Computed values

Calculations on Mn2IBrCl2 in R3m with r2SCAN+U+rVV10 yield a volume of 26.6 Å³ per atom. Calculations on SiO2N in R-3 with DFT (r2SCAN) yield a computed band gap of 6.34 eV.